Computed values

Compound; Symmetry; System; Method; Remark; Result
dissociation of an isolated LaCl2 molecule into LaCl and Cl⁻ upon capture of a free electron; -; -; r2SCAN-D4//ωB97X-D3(BJ); "not checked against measurements; a ground state's spin is unsure"; minimum energy thermochemically required for the reaction at 0 K 1.64 eV
V_Si defect in the near-interface region of SiO2-on-Si0.75Ge0.25(001) with Si0.75Ge0.25 pseudomorphically strained to Si; -; 2.0 Å into the Si0.75Ge0.25 from interface 2, at a site bonded to 4 Si; r²SCAN; "one site in one model; one charge is only metastable; a nearby site is lower; a lower state of another sort isn't counted; the defect moves or rebonds away from this site; includes a wider rearrangement of the stack; the carrier is trapped on other atoms nearby; not converged with the cell's size; the same calculation in HSE06 missed its lab check"; Et − Ev (+1/0), Si0.75Ge0.25 -1.50 eV
(Y,Ti):Hf0.5Zr0.5O2, tetragonal P42/nmc, 12.5% Y plus 6.25% Ti cation-site substitution with compensating vacancies on 3.12% of O sites; -; stress-free, one quasi-random Hf13Zr13Y4Ti2O62 cell; PBEsol; "not checked against measurements; the tetragonal cell is distorted, and is tetragonal only on average"; "shortest edge length of the pseudo-cubic unit cell 5.087 Å; bpc (apc ≤ bpc ≤ cpc) 5.102 Å; longest pseudocubic lattice constant 5.164 Å"
amorphous InGaZnO4 quenched at 3 K/ps; -; O atom (bonded to 2 In and 1 Zn at 1.85 to 2.10 Å), defect-free, quenched sample 5; LAK on r2SCAN geometries; "such values missed their lab check; a learned potential made the glass"; ¹⁷O quadrupolar coupling constant C_Q 3.96 MHz
GaN; -; Ga_N, charge +3, spin 1/2, about Cs symmetry, nucleus: N with 4 Ga at 1.93 to 1.96 Å, 2.91 Å from the atom with the most spin, mean of 2 alike; DD-PBE0 on HSE06 geometries; this charge is never the stable one; "¹⁴N Fermi contact hyperfine constant 24.6 MHz; ¹⁴N anisotropic hyperfine constant b (A∥ = a + 2b) 4.83 MHz; e²Qq/h (¹⁴N) 0.45 MHz; net unpaired spin inside the atomic Voronoi polyhedron 0.096 electrons"
formation of the CFBrCF⁺/F⁻ ion pair (cation rearranged) in electron collisions with free C2F3Br molecules; -; parent molecule: bromotrifluoroethylene; PBE0-D3(BJ)//ωB97X-D3(BJ); "not checked against measurements; a ground state's spin is unsure"; minimum energy thermochemically required for the reaction at 0 K 11.55 eV
sandwich of non-crystalline Al2O3 between molybdenum (110) slabs enriched in oxygen by 6.2 atoms per nm²; -; "Mo atom (bonded to 3 O at 2.21 to 2.30 Å and 7 Mo at 2.60 to 3.25 Å; in the electrode's outer plane) in a stack"; LAK ΔSCF on r2SCAN geometries; "atoms' shifts narrowly missed their lab check; one small model of the interface; the stack has a lower, rebuilt form"; "BE(Mo 3d5/2) from the Fermi level after calibration against a single measured line 228.31 eV; Mo 3d BE shift vs. the electrode-interior average 0.19 eV"
gaseous ZrI(OMe)3; -; -; PBE0-D3(BJ); -; "dipole moment of the molecule, μ 4.23 D; HOMO energy, E_HOMO -7.09 eV; computed frontier orbital energy gap 6.59 eV; zero-point energy (ZPE) 328.4 kJ/mol; standard entropy S° at 298 K 507 J/(mol K); strongest IR band position (harmonic) 1207 cm-1"
two-step thermal ALD of Rh on Rh(111), with a [RhCl(PF3)2]2 dose followed by a NH3 dose; -; doses: 10 Pa for 2 s then 100 Pa for 10 s, with 5 s purges; a mean-field microkinetic model on rev-vdW-DF2 (worse than guessing on published processes); "this model missed its lab check; depends on steps whose barriers are unknown; no growth of Rh; that may be false, as this functional puts deposition too far uphill"; net Rh atom uptake per ALD cycle at 100 °C 0.00 atoms/nm²
orthorhombic PtSn4; Ccce, No. 68; r2SCAN structure, axes c < a < b; PBEsol + Boltzmann transport with a constant mean free path; "the same calculation in r2SCAN missed its lab check; a component's sign depends on the scattering that is assumed"; "ordinary RH at 295 K (H ∥ a, low-field limit, negative if electron-like) -3.88 ×10⁻¹⁰ m³/C; initial slope dρ_H/dB of the ordinary Hall resistivity for B ∥ b at 295 K (negative if electron-like) 4.83 ×10⁻¹⁰ m³/C; ordinary weak-field Hall coefficient at 295 K with the field along the c axis (negative for electron-like carriers) 2.50 ×10⁻¹⁰ m³/C; orientationally averaged weak-field ordinary Hall coefficient at 295 K 1.15 ×10⁻¹⁰ m³/C"
a free-standing (111) film of 5 cation layers cut from cubic (fluorite, Fm-3m) CeO2; -; with 1 H2O taken up on each face per 51 Å² cell; r2SCAN+rVV10; not checked against measurements; "Δd_1,2/d_bulk (cation layers counted from the surface, average of both surfaces) -0.5 %; Δd_2,3/d_bulk (cation layers counted from the surface, average of both surfaces) 0.1 %"
3C-SiC; F-43m; Al on C's site; r²SCAN; this charge state isn't settled; aluminum Bader net charge at a total defect charge of +2 1.87 e
rs-AlN with 4.17 cation% La; -; stress-free, one quasi-random Al46La2N48 cell; r2SCAN+rVV10; -; "effective coordination number of aluminum 5.8; average bond length lav of Al 2.037 Å; effective coordination number of lanthanum 6.0; average bond length lav of La 2.292 Å; effective coordination number of nitrogen 5.7; average bond length lav of N 2.042 Å"
Mo_Ta substitutional defect in amorphous Ta75Si25; -; mean over sites; PBEsol on r2SCAN geometries; "not checked against measurements; a learned potential made the glass; sites were chosen for an easy hop of the host's atom"; "vacancy binding energy, Eb, with a neighbouring Ta vacancy (positive if attractive) -0.07 eV; activation barrier for a jump into an adjacent vacant Ta site 0.72 eV; ΔEa vs Ta self-diffusion, vacancy hop (barrier difference − binding) 0.39 eV"
α-PdCl2(110); -; reaction Pd* + 2 Cl* → Pd vacancy + PdCl2(g) at a top Pd atom (originally bonded to 4 Cl), 1.55 nm² cell; RPBE//r2SCAN+rVV10; "not checked against measurements; another spin state is close in energy"; energy change on desorption of the etch product 2.37 eV
reaction Co(CH3CH(CH2)CH3)Cl* + H* → CoCl* + CH3CH(CH3)CH3* on Al/Co-terminated CoAl(110); -; -; harmonic transition-state theory on optB88-vdW//rev-vdW-DF2; "the same calculation in rev-vdW-DF2 missed its lab check on barriers; the program warned about an electronic state"; "common logarithm of the rate constant of the forward reaction in s⁻¹ per site, at 200 °C and unit coverages 4.5; common logarithm of the rate constant of the forward reaction in s⁻¹ per site, at 300 °C and unit coverages 6.2; common logarithm of the rate constant of the forward reaction in s⁻¹ per site, at 400 °C and unit coverages 7.4; log10 of the reverse rate constant in s⁻¹ at 300 °C, per site at unit coverages 2.4"
gaseous ZrCpBr2; -; name: dibromo(cyclopentadienyl)zirconium; ωB97M-V without VV10//ωB97X-D3(BJ); not checked against measurements; isotropic static electronic polarizability 20.1 Å^3
Σ3 (112)[1-10] symmetric tilt grain boundary in rock-salt ZrN; -; -; r²SCAN; not checked against measurements; "ideal work of separation referenced to relaxed pristine surfaces 2.94 J m-2; ideal work of cleavage of the bulk crystal on the GB planes 5.15 J m-2"
bare TiN(100); -; intact adsorbed InMe3, coverage 0.86 per nm²; r2SCAN on r2SCAN+rVV10 geometries; -; work function of the adsorbate-covered surface 2.91 eV
AlN(0001) with every outermost Al atom capped, 75% by NH2 and 25% by NH3; -; reaction N-H* + RuO4 → N-RuO3(OH)*, 1.00 nm² cell, gas at 10 Pa; transition-state theory on rev-vdW-DF2//r2SCAN+rVV10; "this method missed its lab check on sticking probabilities; the polar slab has an unscreened field; the product can fall back, so it assumes a further step that takes 1 s"; "base-10 logarithm of the per-site net rate in s⁻¹ at 150 °C, assuming no competing reactions -25.9; base-10 logarithm of the per-site net rate in s⁻¹ at 250 °C, assuming no competing reactions -23.4; base-10 logarithm of the per-site net rate in s⁻¹ at 350 °C, assuming no competing reactions -21.8; base-10 logarithm of the per-site net rate in s⁻¹ at 450 °C, assuming no competing reactions -20.5"
2H-MoSe2; -; Ni_i; r2SCAN+rVV10 with HSE06 band edges; a lower state may be missing; "zero-phonon line for electron capture in charge state +1 1.18 eV; Franck-Condon shift dFC for capture of an electron by a center of charge +1 0.03 eV; FWHM at 300 K of the luminescence from electron capture by a centre of charge +1 0.10 eV"
reaction Ru(chd)(CO)3* → Ru(cyclo[CH2CHCHCHCHCH])(CO)3* + H* on Ru(0001); -; chd: 1,3-cyclohexadiene; rev-vdW-DF2; this method missed its lab check; "activation energy from the adsorbed reactant 0.54 eV; apparent activation energy relative to the gas-phase reactant -3.19 eV"
SiBCN (amorphous, 8 at% H, model formula Si28B24N54C8H10); -; reaction Si-N + H2 → Si-H + H-N of one molecule with one Si-N bond, at one 1.97 Å bond picked for a low transition state, with the attacked Si bonded to 4 N, and the leaving N to 1 B and 3 Si at angles of 82°, 106° and 126° to the bond; r2SCAN on r2SCAN+rVV10 geometries; "not checked against measurements; the glass is a bond-switching model; this glass's gap and easiest reactions may be those of defects"; energy of the pre-reaction complex relative to the gas-phase molecule and the bare glass -0.01 eV
gaseous SnH(OMe)3⁻; -; doublet, anion of: hydridotrimethoxotin; ωB97X-D3(BJ); -; "r(Sn-H) (center to ligand) 1.745 Å; shortest central atom–ligand distance d(Sn–O) 2.028 Å; longest center-to-ligand Sn–O distance 2.115 Å; minimum bond angle θ(H–Sn–O) 92 degrees; maximum H-Sn-O angle 105 degrees; smallest O–Sn–O bond angle 92 degrees"
gas-phase dissociation GaMe2(NCO) → GaMe2 + NCO; -; -; ωB97M-V//ωB97X-D3(BJ); not checked against measurements; bond cleavage energy at 0 K 4.66 eV
rs-GaN with 8.33 cation% Gd; -; stress-free, one quasi-random Ga44Gd4N48 cell; r2SCAN+rVV10; not checked against measurements; a lattice parameter 4.298 Å
amorphous Ga2O3; -; metal atom (of those within 4 Å) whose 1s level changes most at an O vacancy (charge +2); r²SCAN; "such values missed their lab check; a learned potential made the glass; some sites aren't minima in HSE06; some sites include a lasting rearrangement of the glass"; "mean absolute ⁷¹Ga NQCC (C_Q) across 16 sites where that atom is Ga 27.5 MHz; ⁷¹Ga QCC magnitude (C_Q), min. of 16 sites where the metal is Ga 9.5 MHz; maximum absolute ⁷¹Ga quadrupolar coupling constant C_Q among 16 sites where that atom is Ga 53.5 MHz; 1σ spread in the absolute ⁷¹Ga quadrupole coupling constant C_Q across 16 sites where the atom is Ga 13.1 MHz; size of the quadrupole coupling C_Q of ⁷¹Ga (mean over the 12 sites where it's bonded to 4 O) 30.4 MHz; size of the quadrupole coupling C_Q of ⁷¹Ga (mean over the 3 sites where it's bonded to 5 O) 16.8 MHz"
wurtzite CdSe; P63mc; interstitial Co; r2SCAN+rVV10 with HSE06 band edges; a lower state may be missing; "zero-phonon line for electron capture in charge state +2 0.98 eV; Franck-Condon shift dFC for capture of an electron by a center of charge +2 0.27 eV; FWHM at 300 K of the luminescence from electron capture by a centre of charge +2 0.28 eV"
cubic RhAl; Pm-3m, No. 221; glide on (110) with slip vector 1/2[1-11], under 2% tensile biaxial strain in the plane; r²SCAN; not checked against measurements; "theoretical shear strength from the maximum slope of the γ-surface slip path, with relaxation only perpendicular to the slip plane 13.75 GPa; γ-surface energy at the full slip vector, atoms relaxed only perpendicular to the slip plane 1439 mJ/m²"
the reaction SiCl2F* → SiClF* + Cl* on Si-terminated Mo3Si(110); -; -; RPBE//rev-vdW-DF2; not checked against measurements; ΔE_rxn (species adsorbed separately) 0.28 eV
Cu(C3H3N2)2⁻ (aq); -; "linear, singlet, ligand bound by 2 ring N; ligand, in any protonation state: pyrazole"; ωB97M-V/SMD//B3LYP-D4 with 12 explicit outer waters; -; total charge on the outer waters from IAO population analysis -0.34 e
a-SiO2 slab with 4.1 surface OH per nm²; -; "reaction O-H* + Ru(chd)(CO)3 → O-Ru(CO)3(chd·H)* (Ru(chd)(CO)3 = tricarbonyl(1,3-cyclohexadiene)ruthenium) at a full inhibitor layer of bis(dimethylamino)dimethylsilane (bound by SiMe2(NMe2)2 + H* → SiC4H12N* + C2H7N; 2.1 per nm²), 1.45 nm² cell, gas at 10 Pa"; transition-state theory on HSE06-D3(BJ)//r2SCAN+rVV10; "not checked against measurements; from a constrained structure, not a true saddle; one patch of a glass that a learned potential made; the slab has a lower form; with estimated vibrations"; log10 of the surface reaction rate constant relative to the adsorbed state, k in s⁻¹, T = 250 °C -33.4